DFT results

Crystal; Symmetry; System; Method; Remark; Principal ¹³⁹La hyperfine value (smallest in size) [MHz]; Principal ¹³⁹La hyperfine value (middle in size) [MHz]; Principal ¹³⁹La hyperfine value (largest in size) [MHz]
hexagonal lanthanum oxide; P-3m1; Ge–O complex (Ge_La–O_i), charge 0, spin 1/2, about C1 symmetry, nucleus: La with 7 O at 2.36 to 2.72 Å, 2.63 Å from the atom with the most spin; HSE06 hybrid DFT; "this charge is never the stable one; the isotropic part lacks core polarization"; -9.04; -11.0; -13.3